DFT results

compound; case; functional; remark; adsorption energy (negative if bound) [eV]
Hf(NMe2)4 adsorbed on bare C54-TiSi2(001); coverage 0.64 per nm², intact; r2SCAN+rVV10; "not checked against measurements; the thin slab distorts; the surface is metastable, as it has a lower form"; -3.47